Simulation summary

With r²SCAN+U, we obtain for O24P6Sb3V in P1 a magnetic moment of 0.06 μB per atom.
With DFT (r2SCAN), we obtain for Co2RuInN in P4/mmm a magnetic moment of 0.03 μB per atom.
Calculations on CrCuS4Ti in Cm with DFT (r2SCAN) yield a magnetic moment of 0.00 μB per atom.
With r²SCAN+U, we obtain for SrNpO3 in Imma a magnetic moment of 0.00 μB per atom.
Calculations on As2PdRuSr in I-4m2 with DFT (r2SCAN) yield a magnetic moment of 0.02 μB per atom.
With DFT (r2SCAN), we obtain for MnRu4Zr3 in P4/mmm a magnetic moment of 0.00 μB per atom.
With DFT (r2SCAN), we obtain for CeMnS3Tl in Pnma a magnetic moment of 0.00 μB per atom.
With r²SCAN+rVV10, we obtain for FrAmCl3 in I4/mcm a magnetic moment of 1.40 μB per atom.